| Crystal | Symmetry | System | Functional | D(E) averaged from about 0.4 eV below to about 0.4 eV above E_F [states/eV per atom] |
|---|---|---|---|---|
| alpha-Ti₃AlC₂ | - | substitutional Pt impurity at the Al site, sublattice concentration 1/8 | optB88-vdW | 0.387 |
| MoNiAl10 | R-3 | Mn substituting for Ni, 1 in 4 | SOGGA | 0.472 |
| Hf₆CuZn₅ | C2/m | substitutional Au impurity at the Zn site (site 1 of 3), sublattice concentration 1/10 | r2SCAN+SOC | 0.607 |
| La₅Ir₂O₁₂ | C2/m | - | HSE12 | 0.140 |